{"formula": "Zr₂PdAl₃", "sg": "R3̄m", "case": "Ti on the Zr site (Ti_Zr), 1/8 substitution", "xc": "DFT (LDA)", "average DOS within approximately ±0.4 eV of the Fermi level [states/eV per atom]": 0.880}
{"formula": "BaPd4B", "sg": "Pnma", "case": "neutral Pd interstitial, 24-atom cell", "xc": "MGGAC", "average DOS within approximately ±0.4 eV of the Fermi level [states/eV per atom]": 0.283}
{"formula": "Ta3Nb4C7", "sg": "R-3m", "case": "P substituting for C (site 2 of 4), 14.3% P", "xc": "vdW-DF2", "average DOS within approximately ±0.4 eV of the Fermi level [states/eV per atom]": 0.377}
{"formula": "V₃Fe", "sg": "Pm3̄n", "case": "Al on the Fe site (Al_Fe), 1/8 substitution", "xc": "DFT-PBEsol", "average DOS within approximately ±0.4 eV of the Fermi level [states/eV per atom]": 0.890}
{"formula": "TiIrSi", "sg": "P31m", "case": "neutral Si vacancy (next to 6 Ir and 3 Ti), 27-atom cell", "xc": "DFT-PBEsol", "remark": "doubtful: the average over energy may be far from the value at the Fermi level itself, and can even change the other way", "average DOS within approximately ±0.4 eV of the Fermi level [states/eV per atom]": 0.647}
{"formula": "ordered Mg₀.₅Zn₀.₁₂₅Hg₀.₃₇₅F", "sg": "R3̄m", "xc": "DFT-r2SCAN", "average DOS within approximately ±0.4 eV of the Fermi level [states/eV per atom]": 0.093}
{"formula": "TiNb₃C₂N₂", "sg": "I4/mmm", "case": "neutral antisite C on the N sublattice (C_N), 32 atoms per supercell", "xc": "r2SCAN+D3(BJ)-ATM+SOC", "average DOS within approximately ±0.4 eV of the Fermi level [states/eV per atom]": 0.379}
{"formula": "RhPt5In2", "sg": "Pbam", "case": "neutral Pt vacancy (site 3 of 3), 32-atom cell", "xc": "MS-PBEl", "average DOS within approximately ±0.4 eV of the Fermi level [states/eV per atom]": 0.741}
{"formula": "KBa₃Nb₄O₁₂", "sg": "P4/mmm", "case": "N on the O site (N_O) (site 3 of 3), 1/24 substitution", "xc": "DFT-PBEsol", "average DOS within approximately ±0.4 eV of the Fermi level [states/eV per atom]": 0.201}
{"formula": "Ti2AlN", "sg": "P63/mmc", "case": "Pb substituting for Ti, 1 in 16", "xc": "r2SCAN+SOC", "average DOS within approximately ±0.4 eV of the Fermi level [states/eV per atom]": 0.420}
{"formula": "Au₃AgSn₂", "sg": "Cmcm", "xc": "DFT-r2SCAN", "average DOS within approximately ±0.4 eV of the Fermi level [states/eV per atom]": 0.359}
{"formula": "Nb₄ZnC₂P", "sg": "Amm2", "xc": "DFT-r2SCAN", "average DOS within approximately ±0.4 eV of the Fermi level [states/eV per atom]": 0.322}
{"formula": "IrB₃", "sg": "P6₃/mmc", "case": "neutral Ir monovacancy (V_Ir), 32 atoms per supercell", "xc": "mTASK", "average DOS within approximately ±0.4 eV of the Fermi level [states/eV per atom]": 0.270}
{"formula": "Zr₆FeSb₂", "sg": "P6̄2m", "case": "Ti on the Zr site (Ti_Zr) (13-fold site), doped with 8.33% titanium", "xc": "r2SCAN+SOC", "average DOS within approximately ±0.4 eV of the Fermi level [states/eV per atom]": 0.905}
{"formula": "HfPd₃Te₇Se", "sg": "P3m1", "case": "P on the Te site (P_Te) (site 2 of 7), 1/21 substitution", "xc": "HISS", "average DOS within approximately ±0.4 eV of the Fermi level [states/eV per atom]": 0.324}
{"formula": "Ti₃Si₂", "sg": "P4/mbm", "xc": "DFT-PBEsol", "average DOS within approximately ±0.4 eV of the Fermi level [states/eV per atom]": 0.784}